Calculated properties

With HSE12s, we obtain for a (100) film of Ca2CuFeO3S (film thickness ~8 Å) a magnetization M of 0.62 μB per atom.
Calculations on MoCuAl4 (space group P4/mmm, No. 123) with HSE03 yield an electronic DOS in a window of about ±0.4 eV centered on the Fermi energy of 0.423 states/eV per atom.
With PET-OMat-S (machine-learned potential), we obtain for Tl2PdClBr3 (space group Amm2, No. 38) a K_0 of 12 GPa.
Calculations on a neutral Ta vacancy defect (site 2 of 2) in Ca3TaO6 (space group R-3, No. 148) (40-site supercell, all Δμ = 0 relative to the elemental phases) with GGA-PBEsol yield a formation enthalpy of 10.92 eV.
With mBEEF, we obtain for MgCu2In (space group P6_3/mmc, No. 194) (remark: doubtful: it includes the strain energy of another functional's geometry) a ΔE_f of -0.17 eV atom⁻¹.
With GGA-PBEsol, we obtain for MnNiSn4 (space group I422, No. 97) an atomic volume of 18.6 Å³/atom.
Calculations on V3NbCo2 (space group P4/mmm, No. 123) with GGA-PBEsol yield a cell length a of 2.999 Å, a c of 8.546 Å, a volumetric mass density of 7.853 g/cm³, a mean nearest-neighbour distance of 2.532 Å and a mean bond length at the V site for 14-fold coordination of 2.725 Å.
Calculations on Cl on the Te site (5-fold site) in Ge2SbTe4 (space group P-1, No. 2) (1 of 20 replaced) with GGA-PBEsol yield a substitution energy E_sub of -0.92 eV.
With HSE, we obtain for a (100)-oriented surface of ordered CdS0.5Se0.5 (space group Pmmn, No. 59) (3.9 Å slab) a CBM depth below vacuum of 4.00 eV.
Calculations on MgAg2GeO4 (space group I-4, No. 82) with r²SCAN (remark: doubtful) yield a hole conductivity effective mass (directional harmonic mean) of 2.677 m0.
With SevenNet-l3i5 (machine-learned potential), we obtain for Rh3Cu4Ni (space group Cmmm, No. 65) a polycrystalline shear wave velocity of 2.171 km/s and an elastic-constant Debye temperature T_D of 311.9 K.
With r²SCAN, we obtain for a neutral Ga vacancy defect in Ga2TaSbO8 (space group Cmmm, No. 65) (24-site supercell, all Δμ = 0 relative to the elemental phases) a formation enthalpy of 10.65 eV.